Simulation summary

With DFT-r2SCAN, we obtain for Pd7ZnBi2As2 in C2/m an imaginary dielectric function ε_2 (interband only) at 3 eV of 11 and an imaginary dielectric function ε_2 (interband only) at 5 eV of 5.1.

With r2SCAN+rVV10, we obtain for NbTe4W in Cm an imaginary dielectric function ε_2 (interband only) at 0.5 eV of 18, an imaginary dielectric function ε_2 (interband only) at 0.75 eV of 17, an imaginary dielectric function ε_2 (interband only) at 1 eV of 18, an imaginary dielectric function ε_2 (interband only) at 1.25 eV of 13, an imaginary dielectric function ε_2 (interband only) at 1.5 eV of 11 and an imaginary dielectric function ε_2 (interband only) at 2 eV of 9.3.

Calculations on ScZn3 in P63/mmc with DFT-r2SCAN yield an imaginary dielectric function ε_2 (interband only) at 3 eV of 13 and an imaginary dielectric function ε_2 (interband only) at 5 eV of 10.

With DFT-r2SCAN, we obtain for Pd6Ag5Te in Immm an imaginary dielectric function ε_2 (interband only) at 0.5 eV of 81, an imaginary dielectric function ε_2 (interband only) at 0.75 eV of 58, an imaginary dielectric function ε_2 (interband only) at 1 eV of 39, an imaginary dielectric function ε_2 (interband only) at 1.25 eV of 27, an imaginary dielectric function ε_2 (interband only) at 1.5 eV of 23 and an imaginary dielectric function ε_2 (interband only) at 2 eV of 15.

Calculations on GaGe3Rh4 in R3 with DFT-r2SCAN yield an imaginary dielectric function ε_2 (interband only) at 0.5 eV of 29, an imaginary dielectric function ε_2 (interband only) at 0.75 eV of 29, an imaginary dielectric function ε_2 (interband only) at 1 eV of 16, an imaginary dielectric function ε_2 (interband only) at 1.25 eV of 12, an imaginary dielectric function ε_2 (interband only) at 1.5 eV of 12 and an imaginary dielectric function ε_2 (interband only) at 2 eV of 20.

With DFT-r2SCAN, we obtain for Ba2Rh2Zn3 in C2/m an imaginary dielectric function ε_2 (interband only) at 0.5 eV of 67, an imaginary dielectric function ε_2 (interband only) at 0.75 eV of 43, an imaginary dielectric function ε_2 (interband only) at 1 eV of 37, an imaginary dielectric function ε_2 (interband only) at 1.25 eV of 23, an imaginary dielectric function ε_2 (interband only) at 1.5 eV of 17 and an imaginary dielectric function ε_2 (interband only) at 2 eV of 15.

With DFT-r2SCAN, we obtain for Hf3Pt5 in P4/mmm an imaginary dielectric function ε_2 (interband only) at 0.5 eV of 39, an imaginary dielectric function ε_2 (interband only) at 0.75 eV of 25, an imaginary dielectric function ε_2 (interband only) at 1 eV of 19, an imaginary dielectric function ε_2 (interband only) at 1.25 eV of 16, an imaginary dielectric function ε_2 (interband only) at 1.5 eV of 10 and an imaginary dielectric function ε_2 (interband only) at 2 eV of 8.9.

Calculations on As4HfMo in Cm with DFT-r2SCAN yield an imaginary dielectric function ε_2 (interband only) at 3 eV of 21 and an imaginary dielectric function ε_2 (interband only) at 5 eV of 14.

Calculations on Ho4Co3Ga16 in P4/mmm with DFT-r2SCAN yield an imaginary dielectric function ε_2 (interband only) at 3 eV of 24 and an imaginary dielectric function ε_2 (interband only) at 5 eV of 8.7.

Calculations on VCo2Cu in Fm-3m with DFT-r2SCAN yield an imaginary dielectric function ε_2 (interband only) at 0.5 eV of 41, an imaginary dielectric function ε_2 (interband only) at 0.75 eV of 37, an imaginary dielectric function ε_2 (interband only) at 1 eV of 41, an imaginary dielectric function ε_2 (interband only) at 1.25 eV of 35, an imaginary dielectric function ε_2 (interband only) at 1.5 eV of 34 and an imaginary dielectric function ε_2 (interband only) at 2 eV of 39.

Calculations on Zr8Si in I4/mmm with DFT-r2SCAN yield an imaginary dielectric function ε_2 (interband only) at 0.5 eV of 131, an imaginary dielectric function ε_2 (interband only) at 0.75 eV of 75, an imaginary dielectric function ε_2 (interband only) at 1 eV of 52, an imaginary dielectric function ε_2 (interband only) at 1.25 eV of 37, an imaginary dielectric function ε_2 (interband only) at 1.5 eV of 30 and an imaginary dielectric function ε_2 (interband only) at 2 eV of 19.

With r2SCAN+rVV10, we obtain for As2CaSn2 in R-3m an imaginary dielectric function ε_2 (interband only) at 0.5 eV of 3.2, an imaginary dielectric function ε_2 (interband only) at 0.75 eV of 5.6, an imaginary dielectric function ε_2 (interband only) at 1 eV of 8.9, an imaginary dielectric function ε_2 (interband only) at 1.25 eV of 12, an imaginary dielectric function ε_2 (interband only) at 1.5 eV of 13 and an imaginary dielectric function ε_2 (interband only) at 2 eV of 15.

With DFT-r2SCAN, we obtain for Al4Au3IrY2 in P-4m2 an imaginary dielectric function ε_2 (interband only) at 3 eV of 9.2 and an imaginary dielectric function ε_2 (interband only) at 5 eV of 7.3.

With DFT-r2SCAN, we obtain for Pd5Zn3 in Cmmm an imaginary dielectric function ε_2 (interband only) at 0.5 eV of 52, an imaginary dielectric function ε_2 (interband only) at 0.75 eV of 33, an imaginary dielectric function ε_2 (interband only) at 1 eV of 25, an imaginary dielectric function ε_2 (interband only) at 1.25 eV of 26, an imaginary dielectric function ε_2 (interband only) at 1.5 eV of 25 and an imaginary dielectric function ε_2 (interband only) at 2 eV of 20.

With DFT-r2SCAN, we obtain for BaRh2Zn3 in Cmcm an imaginary dielectric function ε_2 (interband only) at 3 eV of 7.5 and an imaginary dielectric function ε_2 (interband only) at 5 eV of 4.9.

With DFT-r2SCAN, we obtain for Al2InY4Zn in R-3m an imaginary dielectric function ε_2 (interband only) at 3 eV of 15 and an imaginary dielectric function ε_2 (interband only) at 5 eV of 4.4.